Computed values

crystal	case	method	remark	result
(101)-oriented alpha-cristobalite SiO2 with 4.9 Q3 Si-OH surface sites per nm²	band of the Hf-O stretch of OH bonded to Hf (one mode per cell) at the reacting site after the step Hf-O-H* + SiH3(NiPr2) → Hf-O-SiH3* + HNiPr2 (earlier: HfCl4 binds at O-H and loses Cl as HCl, then H2O replaces the grafted group's Cl with OH, releasing HCl (three times)), 1.6 nm² per periodic cell	rev-vdW-DF2	not checked against measurements; the product may have lower forms; less sure, as it couples to atoms that were held	infrared intensity per cell for polarization perpendicular to the surface 1.5 km/mol
amorphous InGaZnO4	Zn atom (bonded to 4 O; 3.92 Å from the defect) at an O vacancy (charge 0; the missing O was bonded to 1 In and 3 Zn; nearest metals In at 1.6 Å, Zn at 1.8 Å, Zn at 2.2 Å, Zn at 2.6 Å and In at 3.2 Å)	r2SCAN	not checked against measurements; a learned potential made the glass; with the core hole its sign may differ	initial-state Zn 1s core-level binding energy shift relative to the Zn average in the defect-free film 0.10 eV; Zn 1s BE shift (initial state only, same atom, defective minus pristine) 0.05 eV
monoclinic HfO2	point defect Ti_i, charge +2, atom: O with 1 Ti at 1.93 Å and 3 Hf at 2.16 to 2.25 Å, 1.9 Å from the defect	PBEsol ΔSCF on r2SCAN geometries	such values missed their lab check; the ground state's spin is unsure	O 1s BE shift referenced to the same crystallographic site in the pristine host 1.06 eV; O 1s binding energy minus its site-averaged value in the defect-free lattice 0.82 eV